{"compound": "second transition state in the aqueous cleavage of the Si-Si bond of SiH3-SiH3 (a cluster model of silicon) by HF2⁻ with NH4⁺", "system": "3 further explicit waters, etchant at 1 mol/L, its parts already together, associative path; at this point: Si-Si breaks and H transfer", "method": "B3LYP-D4/C-PCM", "length of the Si–Si bond to the leaving group [Å]": 2.589, "imaginary frequency (absolute value) [cm^-1]": 220}
{"compound": "a-InGaZnO4 (low density, 5.24 g/cc)", "system": "Ga atom (neighbours O at 1.89, 1.92 and 2.02 Å; H at 1.53 Å; nearest metal In at 3.04 Å; 1.53 Å from the defect) at interstitial H (charge -1; as H on metal; nearest metals Ga at 1.5 Å, Ga at 2.8 Å, Zn at 3.0 Å, Ga at 3.1 Å and Zn at 3.7 Å)", "method": "HSE06 on r²SCAN geometries", "remark": "such values missed their lab check; a learned potential made the glass; usually not the lowest form at this charge; the sign means little, as η is near 1", "⁷¹Ga NMR quadrupolar coupling parameter C_Q [MHz]": -47.8, "quadrupolar asymmetry": 0.91}
{"compound": "TS1 for Si–O bond cleavage in Si(OH)3-OSiH3 (SiO2 cluster model) by aqueous OH⁻", "system": "2 further explicit waters, etchant at 1 mol/L, associative path; at this point: Si-O forms", "method": "ωB97M-V/SMD//B3LYP-D4", "Si-O Wiberg bond order (bond to the leaving group)": 0.64, "charge of the central Si in Knizia's intrinsic atomic orbital scheme [e]": 1.89, "leaving O atom charge (IAO) [e]": -1.04, "forming-bond Si–O Wiberg index": 0.22}
{"compound": "bare W(110)", "system": "reaction C2H3O2* + H2 → AcOH + H* at a full inhibitor layer of acetic acid (bound by AcOH → C2H3O2* + ½ H2; 7.4 per nm²), 1.48 nm² cell, gas at 10 Pa", "method": "transition-state theory on optB88-vdW//r²SCAN+rVV10", "remark": "r2SCAN+rVV10 missed its lab check on layers' densities and losses; the loss may only thin the layer", "common logarithm of the net per-site reaction rate in s⁻¹ at 150 °C, competition from other reactions ignored": -18.1, "common logarithm of the net per-site reaction rate in s⁻¹ at 250 °C, competition from other reactions ignored": -14.0, "common logarithm of the net per-site reaction rate in s⁻¹ at 350 °C, competition from other reactions ignored": -11.2, "common logarithm of the net per-site reaction rate in s⁻¹ at 450 °C, competition from other reactions ignored": -9.2}